Simulation summary

Q: What does rev-vdW-DF2 give for an ordered monolayer of the carboxylic acid C12H24O3 (R-COOH → RCOO* + ½ H2, R = 11-hydroxyundecyl) on pristine (0001) facet of Ru (grafting density 5.29 molecules/nm², 1 per simulation cell) (remark: this kind of calculation missed its lab check; such changes were mostly too negative)?
A: The work function change upon coating is -2.26 eV.